Computed values

1. Ca₃AlAs₃ [No. 62]: DFT-r2SCAN mean on site force constant (Ca) 74 N/m, mean on site force constant (Al) 128 N/m, mean on site force constant (As) 107 N/m
2. BaSrSi4 [Pnma]: DFT-r2SCAN mean on site force constant (Ba) 67 N/m, mean on site force constant (Sr) 41 N/m, mean on site force constant (Si) 133 N/m
3. V4SiTe4 [Pbam]: r²SCAN+rVV10 mean on site force constant (V) 193 N/m, mean on site force constant (Si) 320 N/m, mean on site force constant (Te) 104 N/m
4. MnInCr₄S₈ [No. 216]: DFT-r2SCAN mean on site force constant (Mn) 105 N/m, mean on site force constant (In) 148 N/m, mean on site force constant (Cr) 171 N/m, mean on site force constant (S) 137 N/m
5. MgV(CO₃)₂ [No. 148]: r²SCAN+U mean on site force constant (Mg) 154 N/m, mean on site force constant (V) 224 N/m, mean on site force constant (C) 919 N/m, mean on site force constant (O) 419 N/m
6. NiV₂O₆ [No. 15]: r²SCAN+U mean on site force constant (Ni) 162 N/m, mean on site force constant (V) 755 N/m, mean on site force constant (O) 258 N/m
7. NaTl₂MoF₆ [No. 225]: r²SCAN+U mean on site force constant (Na) 72 N/m, mean on site force constant (Tl) 26 N/m, mean on site force constant (Mo) 442 N/m, mean on site force constant (F) 91 N/m
8. double perovskite Sr₂InNbO₆ [No. 14]: DFT-r2SCAN mean on site force constant (Sr) 106 N/m, mean on site force constant (In) 282 N/m, mean on site force constant (Nb) 460 N/m, mean on site force constant (O) 177 N/m
9. Cu2GaAlSe2S2 [C2]: DFT-r2SCAN mean on site force constant (Cu) 62 N/m, mean on site force constant (Ga) 164 N/m, mean on site force constant (Al) 182 N/m, mean on site force constant (Se) 157 N/m, mean on site force constant (S) 160 N/m
10. BiO(IO3) [Pca21]: r²SCAN+rVV10 mean on site force constant (Bi) 164 N/m, mean on site force constant (I) 562 N/m, mean on site force constant (O) 176 N/m
11. Cd2Sn2Sb3P [C2]: r²SCAN+rVV10 mean on site force constant (Cd) 82 N/m, mean on site force constant (Sn) 144 N/m, mean on site force constant (Sb) 126 N/m, mean on site force constant (P) 143 N/m
12. V₃GaC [No. 63]: DFT-r2SCAN mean on site force constant (V) 219 N/m, mean on site force constant (Ga) 181 N/m, mean on site force constant (C) 296 N/m